Calculated properties

LiTl2MnF6 (I4/mmm)
functional: r2SCAN+U
field gradient Vzz (Li): -0.24 ×10²¹ V/m²
field gradient's asymmetry (Li): 0.00
quadrupole coupling size (Li): 0.229 MHz
highest NQR line (Li): 0.115 MHz
field gradient Vzz (Tl): 2.77 ×10²¹ V/m²
field gradient's asymmetry (Tl): 0.00